Simulation summary

crystal; space group; system; method; result; measured
γ-InSe; -; -3% strain applied along the [1-100] axis; GW (G₀W₀@HSE06); theoretical energy band gap 1.78 eV; unstrained InSe (γ, R3m): band gap 1.26 eV (single crystal, 300 K, direct)
CuAl2; P21/m; -; mBEEF; density of states N(E) averaged over approximately EF ± 0.2 eV 0.267 states/eV per atom; -
CdPb4S2Se3; Imm2; on the lattice of CdHg4S2Se3; PET-MAD-S 1.6 (machine-learned potential); lowest ω_opt(Γ) (< 0 if imaginary) -93.55 1/cm; -
Ca₂Ge₂Te₃Se; No. 6; -; r2SCAN; effective mass of electrons 0.24 m₀; -
Ta₂Mn; No. 139; -; r2SCAN; "lattice parameter a 3.091 Å; unit cell dimension c 9.729 Å; D_calc 14.89 g/cm^3; mean NN distance 2.654 Å"; -
CsNaCdS₂; No. 119; -; r²SCAN+D3(BJ); formation energy -1.21 eV atom⁻¹; -
WGe₂; No. 139; -; LDA; "density of states N(E) averaged over approximately EF ± 0.2 eV 0.280 states/eV per atom; mean Fermi speed 4.645 10⁵ m/s"; -
Hf4RhGa; P4/mmm; -; PET-MAD-S 1.6 (machine-learned potential); formation energy -0.49 eV atom⁻¹; -